Computed values

La4FeIn [Immm] by DFT (r2SCAN) → states at the Fermi level per eV per atom of its element (La 5d) 0.80, states at the Fermi level per eV per atom of its element (La 4f) 0.093, states at the Fermi level per eV per atom of its element (Fe 3d) 0.45, states at the Fermi level per eV per atom of its element (In 5s) 0.023, states at the Fermi level per eV per atom of its element (In 5p) 0.35
Sc3Zn3Al [Imm2] by DFT (r2SCAN) → plasma frequency 3.86 eV, rms Fermi velocity 4.16 ×10⁵ m/s, resistivity times mean free path 14.8 ×10⁻¹⁶ Ω m², lowest plasma frequency 2.87 eV, highest plasma frequency 4.92 eV, resistivity times mean free path along best axis 9.65 ×10⁻¹⁶ Ω m²
Bi25FeO39 [R3] by r²SCAN+U shifted to the HSE06 gap → refractive index at 589 nm (across c) 2.47, refractive index at 589 nm (along c) 2.48
GaSCl [Pmn21] by r²SCAN+rVV10 → quadrupole coupling size (S) 15.4 MHz, highest NQR line (S) 7.72 MHz, field gradient Vzz (Cl) 20.1 ×10²¹ V/m², field gradient's asymmetry (Cl) 0.02, quadrupole coupling size (Cl) 39.7 MHz, highest NQR line (Cl) 19.8 MHz
Ag8InGa2 [C2/m] by DFT (r2SCAN) → interband ε2 (0.5 eV) 94, interband ε2 (0.75 eV) 52, interband ε2 (1 eV) 33, interband ε2 (1.25 eV) 23, interband ε2 (1.5 eV) 18, interband ε2 (2 eV) 13
ZrTiZn17 [R3m] by DFT (r2SCAN) → states at the Fermi level per eV per atom of its element (Zr 4d) 1.09, states at the Fermi level per eV per atom of its element (Ti 3d) 2.00, states at the Fermi level per eV per atom of its element (Zn 3d) 0.006
BaSbP [P21/m] by r²SCAN+rVV10 → formation energy -0.93 eV/atom
zinc phosphorus triselenide [R-3] by r²SCAN+rVV10 shifted to the HSE06 gap → refractive index at long wavelengths 2.80, electronic permittivity 7.83, refractive index at 589 nm 3.06, birefringence at long wavelengths 0.477, birefringence at 589 nm 0.627, onset of direct absorption at 1 per μm 2.73 eV